DFT results

## Y6Bi3TeSe2 [C2/m]
DFT (PBEsol) results
average DOS within approximately ±0.4 eV of the Fermi level: 0.423 states/eV per atom
Hill-averaged shear modulus GH: 37.70 GPa
VRH-averaged elastic modulus E: 95.46 GPa
polycrystalline Poisson's ratio ν (Hill average): 0.266
aggregate compressional wave velocity VP: 4.029 km s⁻¹
polycrystalline transverse sound velocity: 2.274 km s⁻¹